At the r²SCAN level, K2LiVO4 (I-4) shows a heat of formation of -2.42 eV per atom.
According to r²SCAN, ordered KW<sub>1.5</sub>Mo<sub>1.5</sub>Se<sub>3</sub> (P321) has a heat of formation of -0.72 eV per atom.
According to GGA-PBEsol, CaAs<sub>2</sub>O<sub>6</sub> (P-31m) has a heat of formation of -1.87 eV per atom.
According to r²SCAN, Pd3Se2S4 (C2/c) has a heat of formation of -0.32 eV per atom.
At the r2SCAN+rVV10 level, ordered Hf<sub>0.5</sub>Ti<sub>0.5</sub>NCl (P2<sub>1</sub>/m) shows a heat of formation of -2.00 eV per atom.
According to HSE, Li<sub>4</sub>MgF<sub>6</sub> (C2) has a heat of formation of -3.21 eV per atom.
At the r²SCAN level, Y<sub>4</sub>BiO<sub>4</sub>Br (Cmme) shows a heat of formation of -3.13 eV per atom.
According to r2SCAN+rVV10, NaBaPb<sub>6</sub> (P4/mmm) has a heat of formation of -0.30 eV per atom.
According to HSE06+D3, ScOI (scandium oxyiodide) (Pmmn) has a heat of formation of -2.75 eV per atom.
According to r²SCAN, Bi<sub>2</sub>CuMnO<sub>6</sub> (P1) has a heat of formation of -1.37 eV per atom.
According to r²SCAN, LiRhB (Fddd) has a heat of formation of -0.51 eV per atom.
According to GGA-PBEsol, Cs<sub>2</sub>AgF<sub>6</sub> (Cmcm) has a heat of formation of -1.84 eV per atom.